DFT results

cubic BP, under 3 GPa; PBEsol; a 4.495 Å; mass density 3.055 g cm⁻³; mean nearest-neighbour (NN) spacing 1.947 Å; minimum first-shell distance around B 1.947 Å; maximum distance from B to its first-shell neighbors 1.947 Å; relative volume change -1.702 % [measured: BP (cubic, F-43m) at ambient pressure: density = 2.97 g/cm³; BP (zinc blende, F-43m) at ambient pressure: a = 4.537 Å]